Computed values

Task: estimate the r2SCAN result for intermetallic Cs$_{2}$PbBi$_{2}$ [Ibam].
Answer: calculated bandgap 0.4 eV

Q: What does PBE give for CsH$_{4}$BO$_{4}$ [P4/n]?
A: The calculated bandgap is 4.9 eV.